First-principles data

Formula, Space group, Case, Functional, Remark, Result
4H-CSi, -, "manganese substituting for silicon (site 2 of 2), 1 in 16", r²SCAN, -, substitution energy 2.82 eV
Nb3Mo3CuAl, R3, "Pt substituting for Cu, 1 in 4", r²SCAN, -, density of states within about 0.4 eV of the Fermi level 0.986 states/eV per atom
AlNi4Y, "Cmmm, No. 65", "neutral vacant yttrium site, 36-atom cell", r²SCAN+rVV10, -, density of states within about 0.4 eV of the Fermi level 0.723 states/eV per atom
NiRhTa3V3, "R3, No. 146", -, HSE, -, bulk modulus 225 GPa
Zr2BN, Cmcm, "(001) surface, 6.4 Å film", r²SCAN+SOC, -, work function 3.36 eV
HgMgSe4Zn2, "I-42m, No. 121", -, r²SCAN+D3(BJ)-ATM, -, computed widest gap near the Fermi level 1.446 eV; computed gap between filled and empty levels 1.446 eV
In5Ir, "Pmma, No. 51", -, r²SCAN, -, lattice constant a 8.877 Å; lattice constant b 4.157 Å; lattice constant c 7.422 Å
AuK5O2Te, "P4/mmm, No. 123", "platinum substituting for gold, 1 in 4", HSE, doubtful, computed widest gap near the Fermi level 1.808 eV
AsB, -, "film with its surfaces parallel to the (110) planes, about 12 Å thick, with Sb for the outermost As", GGA-PBEsol, -, density of states within about 0.2 eV of the Fermi level 0.067 states/eV per atom
InNiO3, "Pnma, No. 62", -, GGA-PBEsol, -, net magnetic moment 0.14 μB/atom
CoFePt6, "Fm-3m, No. 225", -, GAM, -, formation energy -0.14 eV/atom
Ba4Ga3Ge, "Pmm2, No. 25", -, HSE, -, density of states within about 0.4 eV of the Fermi level 0.699 states/eV per atom
Heusler GaNi2V, -, -, PET-OMat-S (machine-learned potential), -, formation energy -0.28 eV/atom
RuCu, P-6m2, "(11-20) surface, 3.9 Å film", SOGGA, -, density of states within about 0.2 eV of the Fermi level 1.594 states/eV per atom
BaBi2Mn2, "I4/mmm, No. 139", "(101) surface, 12.9 Å film", HSEsol, not the ground state, net magnetic moment 1.74 μB/atom
Ag2SiSe3, P21/c, "(010) surface, 3.4 Å film", r²SCAN, -, surface energy 0.26 J/m2
ScHf3Pt2, Pmc21, -, PET-OMat-S (machine-learned potential), -, formation energy -0.84 eV/atom
C2Nb5, "C2/c, No. 15", "(001) surface, 13.6 Å film", PET-OMAD-S (machine-learned potential), -, surface energy 2.46 J/m2
Al4CoRh2, "P4/mmm, No. 123", -, HSE, -, density of states within about 0.4 eV of the Fermi level 0.297 states/eV per atom
Cd6S2Se3Te, "P3m1, No. 156", "neutral interstitial selenium, 48-atom cell, from the pure elements", r²SCAN+D3(BJ), -, formation energy 1.48 eV
MgZn4, C2/m, "neutral Zn vacancy, 30-atom cell, Zn-rich", r²SCAN, doubtful, formation energy 0.39 eV
Ag3LiO6Ru2, "C2/m, No. 12", "(010) surface, 8.9 Å film", r²SCAN+rVV10, -, work function 4.89 eV
In4S3Te, "Pm, No. 6", -, PET-MAD-S 1.6+D3(BJ) (machine-learned potential), -, bulk modulus 31 GPa
AgGaO8Se2, "C2/m, No. 12", "neutral vacant oxygen site (site 1 of 3), 48-atom cell, from the pure elements", DFT-LDA, doubtful: it includes the strain energy of another functional's geometry, formation energy 0.29 eV